DFT results

zircon-type lutetium orthovanadate by hybrid DFT (HSE06) -> calculated widest gap near the Fermi level 4.479 eV, calculated gap between filled and empty levels 4.479 eV; vs experiment: band gap = 3.8 eV (single crystal)
(112̄0) ZrSiC₂ surface (R3m), film 6.6 angstroms in thickness by DFT-PBE -> electron affinity 2.9 eV
CoNiPd₂ (Pmm2) by DFT-PBE -> density 10.33 g/cm³, mean distance to the nearest neighbour 2.545 Å, lattice constant a 2.697 Å, lattice constant b 3.578 Å, lattice constant c 11.01 Å, mean distance from Pd to its 12 nearest neighbours 2.712 Å
TaNb3 (Fm-3m), (110) surface, 7.0 Å film by WC -> calculated band gap 0.0 eV
CuAuSn, (001) film, about 13 Å thick ({001} on the underlying tetragonal axes), with In for the outermost Sn by PW91 -> work function 4.3 eV
MgCdHgZnS₄ (P3) by PET-MAD-S 1.6 (machine-learned potential) -> bulk modulus 61 GPa
RhCuAl₄ (I422) by DFT-PBEsol -> lattice constant a 5.998 Å, lattice constant c 4.991 Å, density 5.074 g/cm³, mean distance to the nearest neighbour 2.543 Å, shortest distance between two atoms 2.495 Å
MnCo7 (R-3m) by DFT-PBEsol -> density of states within about 0.4 eV of the Fermi level 1.345 states/eV per atom, spin polarisation near the Fermi level -57.45 %, largest spin moment on one atom 2.698 μB
NiCuAl (P3m1) by DFT-PBE -> lattice constant a 2.685 Å, lattice constant c 6.039 Å
Bi₄SSeTe₄ (C2/m), 2D form, 1L nanosheet by MACE-MPA-0+D3(BJ) (machine-learned potential) -> energy of formation -0.3 eV/atom
(1 0 0) orthorhombic tungsten phosphide surface, film 8.5 angstroms in thickness by DFT-PBEsol -> density of states within about 0.2 eV of the Fermi level 0.534 states/eV per atom
Heusler TiFe₂Sn, neutral tin vacancy, 32-atom supercell, referenced to the pure elements by PET-OMat-S (machine-learned potential) -> defect formation energy 5.1 eV
CeAl3, (111) film, about 10 Å thick by DFT (LDA) -> work function 3.6 eV
W3Mo (Immm) by DFT-PBEsol -> calculated band gap 0.0 eV
Ta₃TiGe₂Si₆ (C2) by DFT (r2SCAN) -> volume 15 Å³/atom
NaS (P31m), neutral Na interstitial, 36-atom cell by DFT-PBE (remark: doubtful) -> net spin moment of the cell 0.000 μB, largest spin moment on one atom 0.000 μB
(112̄0) KTlBr₂ surface (P3̄m1), film 9.0 angstroms in thickness by DFT-PBE -> electron affinity 2.3 eV
Hf2CN (P4/mmm) by SevenNet-l3i5 (machine-learned potential) -> volume 12 Å³/atom
Hf₄S₃Te₅, 2D form by DFT (LDA) -> calculated band gap 0.0 eV
WMoS2Se2 (P3m1), Bi substituting for S (next to 3 W), under +1.5% of biaxial strain in the (0001) plane, 1 in 8 by DFT (r2SCAN) (remark: doubtful) -> net spin moment of the cell 0.933 μB
Mn₂FeNi (P4/mmm) by DFT-PBEsol -> net moment 1.9 μB/atom
Pt2SSeTe2 (P3m1) by PET-OMat-S (machine-learned potential) -> elastic constant C44 28.43 GPa
Mg₂CaCl₆ (C2/m), 2D form, 2-layer by PBEsol+D3(BJ) -> ionization energy 8.3 eV
ZrSnSe₄ (P2/m), 2D form, 1L nanosheet by PET-OMat-S (machine-learned potential) (remark: doubtful: it includes the strain energy of another functional's geometry) -> energy of formation -0.8 eV/atom
Cd₅HgS₃Se₃ (Pm) by DFT-PBE -> density 5.401 g/cm³, mean distance to the nearest neighbour 2.602 Å, lattice constant a 7.442 Å, lattice constant b 4.301 Å, lattice constant c 10.52 Å, β of the conventional cell 90.10 °
rock-salt potassium chloride, neutral oxygen in an interstitial position, 32-atom cell, Cl-rich growth conditions by DFT-PBE -> defect formation energy 1.2 eV
Ba2CoNiO5 (P4/mmm) by SevenNet-0 (machine-learned potential) -> elastic constant C44 48.00 GPa, highest zone-centre vibration of the computed cell 516.4 cm⁻¹, Poisson's ratio (Hill average) 0.334, longitudinal speed of sound in a polycrystal 4.976 km/s, transverse speed of sound in a polycrystal 2.484 km/s, elastic Debye temperature 342.4 K
BaSrHfTiO6 (Pmm2) by DFT-PBE (remark: doubtful) -> hole mass (harmonic mean over directions) 1.327 m_e
CO2 (P3121) by DFT (r2SCAN) (remark: doubtful: it includes the strain energy of another functional's geometry) -> energy of formation -0.8 eV/atom
O3-sodium cobalt oxide by r2SCANh -> calculated widest gap near the Fermi level 3.277 eV, calculated gap between filled and empty levels 3.277 eV
Al₂PAs (Cm) by DFT-PBE -> volume 22 Å³/atom
(0 1 0) GeSi₂C₂Sn surface (Cm), film 3.4 angstroms in thickness by DFT (r2SCAN) -> electron affinity 3.6 eV